Compound	Case	Method	Remark	Result
bare TiN(100)	reaction [C6H6N]* + InCp → C5H5* + [C6H6N]In (InCp = (cyclopentadienyl)indium) at a full inhibitor layer of aniline (bound by aniline → C6H6N* + ½ H2; 4.5 per nm²), 1.78 nm² cell	r²SCAN+rVV10	not checked against measurements; from a constrained structure, not a true saddle	apparent barrier (transition state vs. separated reactants) 3.70 eV
amorphous HfO2 surface bearing 6.7 OH groups per nm²	GeCl4 adsorbed, 1.19 nm² cell	transition-state theory on HSE06-D3(BJ)//r²SCAN+rVV10	not checked against measurements; one patch of a glass that a learned potential made	Arrhenius Ea for molecular desorption at 250 °C 1.32 eV; 150 °C rate constant for desorption as the intact molecule, as log10(k/s⁻¹) 2.1; 250 °C rate constant for desorption as the intact molecule, as log10(k/s⁻¹) 5.1; 350 °C rate constant for desorption as the intact molecule, as log10(k/s⁻¹) 7.2; 450 °C rate constant for desorption as the intact molecule, as log10(k/s⁻¹) 8.6
amorphous MoO3 with 4.1 OH/nm² (model of the native oxide on Mo)	reaction Ru(tmm)(CO)3 → Ru(tmm)(CO)2* + CO (Ru(tmm)(CO)3 = tricarbonyl(trimethylenemethane)ruthenium) at a full inhibitor layer of aniline (bound by aniline + OH* → C6H6N* + H2O; 2.7 per nm²), less one molecule per cell,, 1.46 nm² cell	r²SCAN+rVV10	not checked against measurements; from a constrained structure, not a true saddle; one patch of a glass that a learned potential made	apparent barrier (transition state vs. separated reactants) 1.06 eV; activation energy from the adsorbed state 2.05 eV; change in transition-state energy due to the inhibitor (inhibited − uninhibited, most favorable site on each) 0.27 eV
clean tungsten (110) surface	tricarbonyl(cycloheptatriene)molybdenum adsorbed on a full inhibitor layer of ethanol (bound by EtOH → C2H5O* + ½ H2; 6.7 per nm²), 1.48 nm² cell	transition-state theory on r²SCAN+rVV10	not checked against measurements; with estimated vibrations	Arrhenius Ea for molecular desorption at 250 °C 0.51 eV; log10 of the attempt frequency for molecular desorption in s⁻¹ at 250 °C 17.9; 150 °C rate constant for desorption as the intact molecule, as log10(k/s⁻¹) 11.8; 250 °C rate constant for desorption as the intact molecule, as log10(k/s⁻¹) 13.0
H/Si0.5Ge0.5(100)-(2×1) (two H per dimer, one on each atom)	reaction Si-H* + RuCp2 → Si-Ru(C5H5)* + CpH (with further changes of bonds; RuCp2 = bis(cyclopentadienyl)ruthenium), 1.22 nm² cell	optB88-vdW//r²SCAN+rVV10	not checked against measurements; one random arrangement of the alloy; the gaseous product is hardly bound there	reaction energy with the products still adsorbed, referenced to the separated reactants 0.82 eV
Ru(0001) with a (2×2) overlayer of 0.25 ML O in hcp hollow sites	reaction HfCp(NMe2)3 → Hf(NMe2)3* + C5H5* (HfCp(NMe2)3 = (cyclopentadienyl)tris(dimethylamido)hafnium), 1.01 nm² cell	RPBE//r²SCAN+rVV10	not checked against measurements	reaction energy before product desorption, relative to the separated reactants, with the surface annealed 0.33 eV
hydroxylated wurtzite ZnO(0001), with 5.6 bridging OH per nm²	reaction [C4H9S]* + Ru(EtCp)2 → EtCp* + [C4H9S]Ru(EtCp) (Ru(EtCp)2 = bis(ethylcyclopentadienyl)ruthenium) at a full inhibitor layer of butanethiol (bound by BuSH + OH* → C4H9S* + H2O; 5.5 per nm²), 1.44 nm² cell, gas at 10 Pa	transition-state theory on r²SCAN+rVV10	not checked against measurements; from a constrained structure, not a true saddle; the polar slab has an unscreened field; with estimated vibrations	Arrhenius activation energy for reaction from the adsorbed state (250 °C) 8.49 eV; log10 of the attempt frequency for reaction from the adsorbed state in s⁻¹ at 250 °C 13.6; common logarithm of the forward reaction rate coefficient (per second, from the adsorbed state) at 250 °C -68.2; log10 of the reaction probability at 250 °C -82.8
Al2O3 (amorphous, 7.2 surface F per nm²)	reaction Ru(tmm)(CO)3 → Ru(tmm)(CO)2* + CO (Ru(tmm)(CO)3 = tricarbonyl(trimethylenemethane)ruthenium) at a full inhibitor layer of aniline (bound by aniline → aniline*; 0.9 per nm²), 1.11 nm² cell, gas at 10 Pa	transition-state theory on optB88-vdW//r²SCAN+rVV10	not checked against measurements; an unconfirmed saddle; one patch of a glass that a learned potential made; the slab has a lower form; with estimated vibrations	lg(r_net / s⁻¹) per site, competing pathways excluded, T = 150 °C -12.7; lg(r_net / s⁻¹) per site, competing pathways excluded, T = 250 °C -10.4; lg(r_net / s⁻¹) per site, competing pathways excluded, T = 350 °C -8.9
Si(110):H with one Si–H bond per top-layer atom	GeCl4 adsorbed, 1.25 nm² cell, gas at 10 Pa	transition-state theory on r²SCAN+rVV10	not checked against measurements	log10 θ_mol,eq (fractional, non-reactive) at 250 °C -9.6
amorphous SiO2 surface bearing 4.1 OH groups per nm²	reaction [C8H18O3P]* + Ru(tmm)(CO)3 → [C8H18O3P]Ru(tmm)(CO)2* + CO (Ru(tmm)(CO)3 = tricarbonyl(trimethylenemethane)ruthenium) at a full inhibitor layer of octylphosphonic acid (bound by OctPO3H2 + OH* → PC8H18O3* + H2O; 4.1 per nm²), 1.45 nm² cell, gas at 10 Pa	transition-state theory on optB88-vdW//r²SCAN+rVV10	not checked against measurements; from a constrained structure, not a true saddle; one patch of a glass that a learned potential made; the slab has a lower form; with estimated vibrations	Arrhenius activation energy for reaction from the adsorbed state (250 °C) 4.37 eV; common logarithm of the forward reaction rate coefficient (per second, from the adsorbed state) at 250 °C -30.1; log10 of the reaction probability at 250 °C -41.3
Mo(110), with half a layer of O in threefold hollows (2×1)	reaction MoCl5 → MoCl4* + Cl* at a full inhibitor layer of butanethiol (bound by BuSH → C4H9S* + ½ H2; 5.0 per nm²), less one molecule per cell,, 1.82 nm² cell, gas at 10 Pa	transition-state theory on r²SCAN+rVV10	not checked against measurements; a product has no bond to the surface, and might desorb; an unconfirmed saddle; each molecule is taken to wait as the bound ion; the adsorbed precursor is ionized, so this holds only at about one per cell; the product can fall back, so it assumes a further step that takes 1 s; the reference layer relaxed to a lower form; with estimated vibrations	lg(r_net / s⁻¹) per site, competing pathways excluded, T = 250 °C -0.1; lg(r_net / s⁻¹) per site, competing pathways excluded, T = 400 °C -1.6; lg(r_net / s⁻¹) per site, competing pathways excluded, T = 550 °C -3.8
amorphous WO3 with 4.1 OH per nm² (a model of tungsten's native oxide)	MoO2Cl2 adsorbed on a full inhibitor layer of trimethoxy(propyl)silane (bound by Si(nPr)(OMe)3 + H* → SiC5H13O2* + CH4O; 2.0 per nm²), less one molecule per cell,, 1.46 nm² cell, gas at 10 Pa	transition-state theory on r²SCAN+rVV10	not checked against measurements; one patch of a glass that a learned potential made; with estimated vibrations	log10 θ_mol,eq (fractional, non-reactive) at 400 °C -7.3
clean copper (111) surface	reaction C8H20NSi* + H2O → SiMe2(nBu)(NMe2) + OH* at a full inhibitor layer of butyl(dimethylamino)dimethylsilane (bound by SiMe2(nBu)(NMe2) → SiC8H20N* + ½ H2; 1.3 per nm²), 1.48 nm² cell, gas at 10 Pa	transition-state theory on optB88-vdW//r²SCAN+rVV10	r2SCAN+rVV10 missed its lab check on layers' densities and losses	lg(r_net / s⁻¹) per site, competing pathways excluded, T = 150 °C -7.8; lg(r_net / s⁻¹) per site, competing pathways excluded, T = 250 °C -6.1; lg(r_net / s⁻¹) per site, competing pathways excluded, T = 350 °C -4.9; lg(r_net / s⁻¹) per site, competing pathways excluded, T = 450 °C -4.0
hydroxylated ZrO2(-111) in the monoclinic phase, with 4.5 bridging OH/nm²	reaction MoO2(acac)2 → MoO2(acac)* + acac* (MoO2(acac)2 = bis(acetylacetonato)dioxomolybdenum), 1.33 nm² cell, gas at 10 Pa	transition-state theory on ωB97M-V//r²SCAN+rVV10	r2SCAN+rVV10 missed its lab check on sticking probabilities; a lower path may exist; includes a rearrangement of the surface; the saddle may be that of another motion; with estimated vibrations	common logarithm of the forward reaction rate coefficient (per second, from the adsorbed state) at 250 °C 5.3
hydroxylated rutile SnO2(110), with 4.7 terminal OH and 4.7 bridging OH per nm²	reaction Mo(CO)6 → Mo(CO)5* + CO, 1.29 nm² cell, gas at 10 Pa	transition-state theory on optB88-vdW//r²SCAN+rVV10	r2SCAN+rVV10 missed its lab check on sticking probabilities; sensitive to the slab's thickness	lg(r_net / s⁻¹) per site, competing pathways excluded, T = 150 °C -8.2; lg(r_net / s⁻¹) per site, competing pathways excluded, T = 250 °C -6.6; lg(r_net / s⁻¹) per site, competing pathways excluded, T = 350 °C -5.5; lg(r_net / s⁻¹) per site, competing pathways excluded, T = 450 °C -4.6
clean rhodium (111) surface	HfCl4 adsorbed on a full inhibitor layer of butanethiol (bound by BuSH → C4H9S* + ½ H2; 7.0 per nm²), 0.99 nm² cell	optB88-vdW//r²SCAN+rVV10	not checked against measurements; its electronic state is in doubt; r2SCAN+rVV10's magnetism here may be an artefact	energy of molecular adsorption, with negative values meaning bound -0.38 eV